With r²SCAN+rVV10, we obtain for P63/mmc Lu(0001) on P63/mmc MoS2(0001), fit 2 a shortest distance across of 2.56 Å and an interface dipole of -1.46 eV.
With r²SCAN+rVV10, we obtain for a Cu (001)/Ca-ended CaSnO<sub>3</sub> (010) stack a spacing of 2.21 Å.